When Ag2SiS3 (Cmc21) is calculated with HSE06, the mass per unit volume is 4.357 g/cm³, the mean nearest-neighbour distance is 2.246 Å, the length of lattice vector a is 11.74 Å, the b-axis lattice constant is 7.026 Å, the lattice constant c is 6.283 Å and the Si–neighbour distance averaged over the 4 closest atoms is 2.146 Å. As measured, Ag2SiS3 (monoclinic, P21/c) has a density of 4.3988 g/cm³ (calculated from X-ray cell).
We ran r2SCAN on the (100) surface of TaNb5W2 (I4/mmm) (9.1 Å film) and found that its work function Φ is 4.6 eV.
We ran MS1 on the (010) orthorhombic ZnHgBeTe₃ surface (Imm2) (film 4.3 angstroms in thickness) and found that its electron affinity χ is 3.3 eV.
We ran PBEsol on a neutral Nb antisite on the Ta site in orthorhombic NbTaLi₂O₆ (Pmm2) (cell size N_atoms = 40) and found that its theoretical width of the largest electronic gap close to E_F is 1.850 eV and its theoretical HOMO-LUMO energy gap ΔE_HL is 1.850 eV.
We ran LDA on the (101) surface of alpha-cristobalite GeO2 (P41212) (4.1 Å film) and found that its surface formation energy is 0.5 J/m2.
We ran PBEsol+DMFT on V substituting for Zr (13-fold site) in Zr3AgZn2 (P4/mmm) (1 in 12) and found that its highest long-lived on-site d-electron moment in the paramagnetic (PM) phase is 1.983 Bohr magnetons and its largest equal-time local magnetic moment of any d shell is 2.686 Bohr magnetons.
When the (100) tetragonal AuCuRb₂Cl₆ surface (I4/mmm) (film 3.5 angstroms in thickness) is calculated with HSE06, the theoretical band gap is 1.8 eV.
When Gd substituting for Ta (site 2 of 2) in 4Hb-TaS₂ (P6₃/mmc) (doped with 6.25% gadolinium) is calculated with rVV10, the length of lattice vector a is 3.419 Å, the lattice constant c is 23.92 Å, the ⟨d⟩ from the doped site to its 6 NNs is 2.666 Å and the ΔV/V (per-atom volumes) is 2.070 %.